## amorphous SiO2 with 4.1 OH per 100 Å² of surface, trichloro(propyl)silane adsorbed, 1.45 nm² surface unit cell
r²SCAN+rVV10 results
remark: one patch of a glass that a learned potential made; the slab has a lower form
change in the cell's dipole moment on adsorption (positive if its positive end points outward): -0.23 e Å
zero-point correction to the adsorption energy: 0.02 eV
harmonic entropy of adsorption (250 °C, 1 bar): -185 J/(mol K)

## TiN(111), with a full layer of O in the places of the next N, and H on one O in three, MoO2Cl2 adsorbed, 0.93 nm² cell
r²SCAN+rVV10 results
remark: crowded by its periodic images; the adsorbed molecule is an ion
change in the cell's dipole moment on adsorption (positive if its positive end points outward): -1.01 e Å
change in work function on adsorption: 1.97 eV
zero-point correction to the adsorption energy: -0.07 eV
harmonic entropy of adsorption (250 °C, 1 bar): -181 J/(mol K)

## amorphous Si3N4 with 4.3 NH2 and 4.3 NH per nm², TaCl5 adsorbed, 1.16 nm² cell
r²SCAN+rVV10 results
remark: includes a surface proton's move; one patch of a glass that a learned potential made; the slab has a lower form
change in the cell's dipole moment on adsorption (positive if its positive end points outward): -1.20 e Å
zero-point correction to the adsorption energy: 0.04 eV
harmonic entropy of adsorption (250 °C, 1 bar): -202 J/(mol K)

## clean (110) facet of Mo, H2O adsorbed on a full inhibitor layer of bis(dimethylamino)dimethylsilane (bound by SiMe2(NMe2)2 → SiC6H17N2* + ½ H2; 2.0 per nm²), 1.54 nm² surface unit cell
r²SCAN+rVV10 results
remark: includes a rearrangement of the surface
change in the cell's dipole moment on adsorption (positive if its positive end points outward): 0.13 e Å
change in work function on adsorption: -0.15 eV
zero-point correction to the adsorption energy: 0.09 eV
harmonic entropy of adsorption (250 °C, 1 bar): -167 J/(mol K)

## amorphous Al2O3 with 7.2 OH per nm², bis(cyclopentadienyl)dimethylhafnium adsorbed, 1.11 nm² cell
r²SCAN+rVV10 results
remark: includes a surface proton's move; one patch of a glass that a learned potential made; the slab has a lower form
change in the cell's dipole moment on adsorption (positive if its positive end points outward): -0.20 e Å
zero-point correction to the adsorption energy: 0.13 eV
harmonic entropy of adsorption (250 °C, 1 bar): -227 J/(mol K)

## amorphous HfO2 with 6.7 OH per 100 Å² of surface, bis(dimethylamino)dimethylsilane adsorbed, 1.19 nm² surface unit cell
r²SCAN+rVV10 results
remark: one patch of a glass that a learned potential made
change in the cell's dipole moment on adsorption (positive if its positive end points outward): 0.25 e Å
zero-point correction to the adsorption energy: 0.10 eV
harmonic entropy of adsorption (250 °C, 1 bar): -226 J/(mol K)

## a-Si2N2O surface with 1.7 NH2 nm⁻², 3.4 OH nm⁻² and 3.4 NH nm⁻², Ge2H6 adsorbed, 1.18 nm² surface unit cell
r²SCAN+rVV10 results
remark: one patch of a glass that a learned potential made; the slab has a lower form
change in the cell's dipole moment on adsorption (positive if its positive end points outward): -0.06 e Å
zero-point correction to the adsorption energy: 0.03 eV
harmonic entropy of adsorption (250 °C, 1 bar): -150 J/(mol K)

## bare W(110), diethyl sulfide adsorbed, 1.13 nm² cell
r²SCAN+rVV10 results
change in the cell's dipole moment on adsorption (positive if its positive end points outward): 0.78 e Å
change in work function on adsorption: -1.26 eV
zero-point correction to the adsorption energy: 0.00 eV
harmonic entropy of adsorption (250 °C, 1 bar): -176 J/(mol K)